Calculated properties

a free-standing (0001) film of 8 cation layers cut from α (corundum, R-3c) Al2O3, indexed on a 4.8 × 4.8 × 13.0 Å cell, with 2 H2O taken up on each face per 20 Å² cell by one-shot HSE06 on r2SCAN+rVV10 orbitals and geometries (remark: not checked against measurements; some molecules are loosely bound and turn easily; sensitive to the arrangement of H) → change in ionisation energy from the bare film (from the bulk band edge, mean of both faces) 0.60 eV
IGZO (P2/m), Hf atom occupying an In lattice site adjacent to an O vacancy, cation-ordered cell, In site with 6 O neighbours (mean In–O 2.19 Å), O site with 1 Ga + 3 In neighbours (mean 2.15 Å), total moment 1 μB at q = +2 and 0 μB at q = +1, metastable configuration at q = +1 by r2SCAN + one-dimensional multiphonon theory with HSE06 coupling (remark: one charge is never the lowest (negative U); the pair isn't bound at some charges; other routes probably dominate; such values missed their lab check badly, and real capture can be far faster) → direct multiphonon capture cross-section at 300 K (hole capture at charge +1) 8.8e-23 cm²
Co⁺ production from gas-phase CoS⁺ by loss of atomic sulfur by ωB97M-V//ωB97X-D3(BJ) (remark: not checked against measurements) → dissociation energy at 0 K 2.53 eV
Mg-doped InP (F-43m, 6.25% of In sites substituted, 1.2×10²¹ cm⁻³), without spin-orbit coupling, r2SCAN+rVV10 cell size and shape kept as before doping, periodically spaced neutral dopants by TASK on r2SCAN geometries (remark: the same calculation in HSE06 missed its lab check) → calculated change in the band gap on doping (between the host-like band edges) 0.125 eV